Simulation summary

When the reaction BH3(g) → BH2* + H* (dissociative adsorption; BH2 goes to the Ge atom and H to the Si atom) at the two atoms of one dimer (bare Si and bare Ge) on clean (2×1)-reconstructed Si₀.₅Ge₀.₅(001) under −2.0% epitaxial strain, matched to Si (cell cross-section 2.36 nm² parallel to the surface) is calculated with r2SCAN+rVV10 (remark: this method missed its lab check on barriers; one random arrangement of the alloy), the transition-state energy relative to the adsorbed state is 0.11 eV and the energy of the transition state above the separated reactants is -1.67 eV.

When a Ga atom (bonded to 4 O; 3.72 Å from the defect) at an O vacancy (charge +2; the missing O was bonded to 2 In and 1 Zn; nearest metals Zn at 1.7 Å, In at 2.5 Å, In at 2.6 Å, In at 3.4 Å and In at 3.5 Å) in a-In–Ga–Zn–O with cation ratio In:Ga:Zn = 10:1:1 is calculated with r2SCAN (remark: such values missed their lab check; a learned potential made the glass), the ⁷¹Ga quadrupolar coupling constant C_Q is 14.0 MHz and the electric field gradient asymmetry parameter is 0.56.

When C on Ga's site with added H near the interface of Al2O3 on cation-terminated In0.5Ga0.5As(001) (2.9 Å into the In₀.₅Ga₀.₅As from interface 1, its upper cation-terminated (001) face against Al₂O₃) is calculated with HSE06 (remark: one site in one model; this method missed its lab check), the isotropic As-75 hyperfine coupling constant of the atom with the largest spin density, charge state +1 is 62.5 MHz.

We ran harmonic transition-state theory on rev-vdW-DF2 on CH₃CH₂OH(ads) → CH₃CHOH(ads) + H(ads) on Ir(111) with 1.9 nm⁻² of preadsorbed hexafluoroacetylacetonate (1.61 nm² cell, hfac: hexafluoroacetylacetonate) (remark: this method missed its lab check on clean surfaces' barriers; the barrier may be too high, as the path starts above the reactants' lowest state; any barrier to entering the layer is left out) and found that its log10 of the probability of reaction per impinging gas molecule at 300 °C, provided the layer does not block it is -2.9.

When the etch step CF3I(g) → CF3 (on 1 Si) + I (on 1 Si) (CF3I breaking its C-I bond) on unpassivated Si(111)-2×2 with adatoms and rest atoms (simulation cell with a 1.54 nm² cross-section parallel to the surface) is calculated with rev-vdW-DF2//r2SCAN+rVV10 (remark: not checked against measurements), the initial-state adsorption energy E_ads (negative values indicate binding) is -0.56 eV and the reaction energy relative to the separated reactants is -2.90 eV.

When H2 adsorbed on Si-terminated MnP-type RhSi(011) (axes b < a < c) precovered with 18.9 F per nm² (1.58 nm² cell) is calculated with rev-vdW-DF2 (remark: the surface itself rearranges; the layer rearranges into a lower form than its reference; an adsorbed state may be short-lived; the layer has a lower arrangement that the search missed; may include a further rebuilding of the surface), the H–H bond length in the adsorbate is 0.75 angstrom.

When the RuF₅* → RuF₄* + F* step on RuAl(100) with Al termination and 11.2 F per nm² preadsorbed (1.07 nm² of surface per periodic cell) is calculated with optB88-vdW//rev-vdW-DF2 (remark: this method puts whole depositions too far uphill; the surface itself rearranges; the layer rearranges into a higher form than its reference, and a lower one may exist), the surface reaction energy ΔE, each adsorbate in its own cell is -1.36 eV.

When an antiparallel-stacked InS bilayer (GaSe structure) in AbbA/CbbC stacking (sites labeled bottom to top, uppercase for anions and lowercase for cations) is calculated with HSE06 on r2SCAN+rVV10 geometries (remark: not checked against measurements), the theoretical E_gap is 2.28 eV.

We ran r2SCAN+rVV10 on a free-standing (011) film of 8 cation layers cut from monoclinic (P21/c) HfO2 (with 5 H2O taken up on each face per 37 Å² cell) (remark: not checked against measurements) and found that its interlayer relaxation between cation layers 1 and 2 relative to the bulk (numbered from the surface, averaged over both faces) is 2.5 %, its interlayer relaxation between cation layers 2 and 3 relative to the bulk (numbered from the surface, averaged over both faces) is -0.7 %, its interlayer relaxation between cation layers 3 and 4 relative to the bulk (numbered from the surface, averaged over both faces) is 1.7 % and its interlayer relaxation between cation layers 4 and 5 relative to the bulk (numbered from the surface, averaged over both faces) is -0.4 %.

When O diffusion from a deeper to a shallower site at Si/Ti-terminated Ti₅Si₃(0001) (weakest-bound of 5 O adatoms per supercell (10.4 atoms/nm²), from its preferred site 2.15 to 4.3 Å below the surface to its preferred subsurface site in the top 2.15 Å, others still adsorbed) is calculated with BEEF-vdW on rescaled rev-vdW-DF2 geometries (remark: not checked against measurements), the E_a (overall, without ZPE) is 2.66 eV.

We ran ωB97M-V//r2SCAN+rVV10 on pyridine adsorbed on α-quartz SiO2(0001) with 9.7 F per nm² (molecularly adsorbed at 0.70 per nm²) (remark: not checked against measurements) and found that its adsorption energy E_ads (negative = exothermic) is -0.77 eV.

When the reaction Ti(acnac)2* + Hacnac(g) → Ti(acnac)3* + H* (on O) (acnac = 4-iminopent-2-en-2-olate) at a top Ti atom (originally bonded to 5 O) on clean (101) surface of anatase TiO₂ (simulation cell with a 1.55 nm² cross-section parallel to the surface) is calculated with rev-vdW-DF2//r2SCAN+rVV10 (remark: not checked against measurements; a state may be metastable; crowded by its periodic images), the reaction energy ΔE for taking up the ligand is -0.66 eV.